{"formula": "InO3Sc", "sg": "R3c, #161", "xc": "DFT (PBE)", "Debye temperature from elastic wave velocities [K]": 501.3}
{"formula": "InNaO", "sg": "P4/mmm", "xc": "MACE-MPA-0 (machine-learned potential)", "Debye temperature from elastic wave velocities [K]": 352.5}
{"formula": "O3W", "sg": "P4/nmm, #129", "xc": "PET-OMAD-S (machine-learned potential)", "Debye temperature from elastic wave velocities [K]": 509.6, "measured": "O3W (phase not stated): Debye temperature 380 K (1 to 55 K, calorimetric, heat capacity)"}
{"formula": "AsGa3P2", "sg": "Imm2, #44", "xc": "MACE-MPA-0 (machine-learned potential)", "Debye temperature from elastic wave velocities [K]": 368.4}
{"formula": "H2LiMg", "sg": "P4/mmm, #123", "case": "under 10 GPa", "xc": "DFT (PBEsol)", "Debye temperature from elastic wave velocities [K]": 627.4}
{"formula": "Ge3Si2Sn", "sg": "Imm2, #44", "xc": "SevenNet-0 (machine-learned potential)", "Debye temperature from elastic wave velocities [K]": 236.4}
{"formula": "C2TaTi", "sg": "P4/mmm, #123", "xc": "r2SCAN meta-GGA", "Debye temperature from elastic wave velocities [K]": 706.9}
{"formula": "ordered GaP0.75Sb0.25", "sg": "Amm2, #38", "xc": "SevenNet-l3i5 (machine-learned potential)", "Debye temperature from elastic wave velocities [K]": 319.0}